Simulation summary

Task: estimate the r²SCAN+rVV10 result for the etch step (*N)SiF3 + HF(g) + H2O(g) → *NH + H2O(g) + SiF4(g) (HF breaking the last Si-N back bond, with H2O as the proton's relay; once the site has reacted with 2 HF) on β-Si3N4(0001) with surface group densities of 6.0 nm⁻² for OH and 6.0 nm⁻² for NH (simulation cell of 1.50 nm²) (remark: one edge is a state of the slab's back; the reference surface relaxed to a lower form; the surface is metastable, as it has a lower form).
Answer: lowest unoccupied level of the slab (before the step, relative to vacuum) -2.12 eV

Task: estimate the HSE06-D3(BJ)//r²SCAN+rVV10 result for the reaction O-SiMe2(OMe)* + H2O → O-SiMe2(OH)* + MeOH (co-reactant's ligand exchange; following O-H* + SiMe2(OMe)2 → O-SiMe2(OMe)* + MeOH; the grafted Si is bonded to one O of the surface) on (101) surface of α-cristobalite SiO2 with 4.9 Q³ silanols per nm² (in-plane supercell area of 1.63 nm²).
Answer: lowest unoccupied level of the slab (after the step, with any gaseous product gone, relative to vacuum) -1.20 eV

Q: What does r²SCAN+rVV10 give for the reaction Si-H* + SiH2Me2 → Si-SiHMe2* + H2 (ligand exchange on a hydrogen-ended surface) on Si(100)-(2×1), with one H on each dimer atom (1.18 nm² cell) (remark: its k-points omit Γ, so the gap may be too wide)?
A: The lowest unoccupied level of the slab (after the step, with any gaseous product gone, relative to vacuum) is -3.27 eV.

Q: What does r²SCAN+rVV10 give for the etch step (*Ge)Ge(OH)3 + HCl(g) → *GeH + GeCl(OH)3(g) (HCl breaking the last Ge-Ge back bond) on Ge(111), with one H on each top Ge atom (1.25 nm² cell) (remark: its k-points omit Γ, so the gap may be too wide)?
A: The lowest unoccupied level of the slab (after the step, with any gaseous product gone, relative to vacuum) is -3.20 eV.